Simulation summary

WP₂ [No. 36], point defect Ag_W, doped with 12.5% silver
functional: HSE12s
density of states within about 0.4 eV of the Fermi level: 0.177 states/eV per atom

Sc10Ga3As3 [P-62m], Ti substituting for Sc (next to 3 As, 3 Ga and 2 Sc), 10% Ti
functional: r2SCAN-L
remark: doubtful: the average over energy may be far from the value at the Fermi level itself, and can even change the other way
density of states within about 0.4 eV of the Fermi level: 0.768 states/eV per atom

Sc₅Pd₄Zn [No. 123], neutral point defect v_Pd (site 2 of 2), 40 atoms/cell
functional: SOGGA
density of states within about 0.4 eV of the Fermi level: 0.793 states/eV per atom

IrCo₂Al₄ [No. 65]
functional: DFT (r2SCAN)
density of states within about 0.4 eV of the Fermi level: 0.423 states/eV per atom
shear modulus (Hill average): 99.96 GPa
Young's modulus (Hill average): 252.2 GPa
Poisson's ratio (Hill average): 0.262
longitudinal speed of sound in a polycrystal: 6.485 km/s
transverse speed of sound in a polycrystal: 3.685 km/s

La₃Co₂Sn₇ [No. 10]
functional: TM
density of states within about 0.4 eV of the Fermi level: 0.638 states/eV per atom

LaScAl₂ [No. 123]
functional: AM05
density of states within about 0.4 eV of the Fermi level: 0.593 states/eV per atom

Fe₂AlSi [No. 221], neutral point defect Fe_Al (8-fold site), 32 atoms/cell
functional: DFT (r2SCAN)
density of states within about 0.4 eV of the Fermi level: 0.682 states/eV per atom
spin polarisation near the Fermi level: -26.62 %
net spin moment of the cell: 5.825 μB
largest spin moment on one atom: 2.657 μB

BaPd₃Ga₄ [No. 123]
functional: r2SCAN+SOC
density of states within about 0.4 eV of the Fermi level: 0.417 states/eV per atom